Computed values

Q: What does ωB97M-V/SMD//B3LYP-D4 give for the first transition state in the aqueous oxidation of the Si-Ge bond of Si(GeH3)(OH)2-GeH3 (a cluster model of SiGe) by HOCl (3 further explicit waters, etchant at 1 mol/L, multistep oxidation; at this point: Si-O forms and H transfer)?
A: The bond order (Wiberg) of the Si–Ge linkage to the departing fragment is 0.89, the IAO charge on the central Si atom is 1.15 e, the IAO charge on the leaving Ge is 0.15 e and the Si-O WBO (bond being formed) is 0.25.

Task: estimate the ωB97M-V/SMD//B3LYP-D4 result for the second transition state in the aqueous oxidation of the Si-Ge bond of Si(OSiH3)3-GeH3 (a cluster model of SiGe under its native oxide) by peracetic acid (3 further explicit waters, etchant at 1 mol/L, multistep oxidation; at this point: Ge-O forms, Si-Ge breaks, O-O breaks and 2 H transfers).
Answer: bond order (Wiberg) of the Si–Ge linkage to the departing fragment 0.71, IAO charge on the central Si atom 1.58 e and IAO charge on the leaving Ge 0.16 e

Q: What does ωB97M-V/SMD//B3LYP-D4 give for aqueous SiH(GeH3)F-GeH3 (before any attack on the bond shown by the dash)?
A: The bond order (Wiberg) of the Si–Ge linkage to the departing fragment is 0.97, the IAO charge on the central Si atom is 0.81 e, the IAO charge on the leaving Ge is 0.21 e, the highest occupied MO energy is -9.451 eV and the LUMO eigenvalue (state may have diffuse character) is 0.925 eV.

Task: estimate the ωB97M-V/SMD//B3LYP-D4 result for the 1st TS for Si-Ge cleavage with OH⁻(aq) as the etching species and the SiH(GeH3)F-GeH3 cluster standing in for SiGe (3 further explicit waters, etchant at 1 mol/L, associative path; at this point: Si-O forms and 2 H transfers).
Answer: bond order (Wiberg) of the Si–Ge linkage to the departing fragment 0.96, IAO charge on the central Si atom 0.80 e, IAO charge on the leaving Ge 0.20 e and Si-O WBO (bond being formed) 0.15